Simulation summary

Formula  System  Theory  Remark  Binding energy of the Mo 3d5/2 photoemission line (zero at the Fermi level, calibrated using one measured line) [eV]  ΔE_B(Mo 3d5/2) relative to the substrate line [eV]  Mo 3d5/2 initial-state shift vs. the substrate line [eV]  Relaxation contribution to the Mo 3d5/2 chemical shift with respect to the substrate peak [eV]
adsorbate-free Mo(110)  surface Mo atom (bonded to 10 Mo, and to Cl of the adsorbate; level with the adsorbate-free surface's top heavy atom; one of 4 alike) beside the adsorbed product of the step BCl3 → BCl2* + Cl*, surface coverage 0.89 nm⁻²  r2SCAN ΔSCF on r2SCAN+rVV10 geometries  its lab check passed, but had no case like this; the product may have lower forms  227.74  -0.16  0.00  -0.16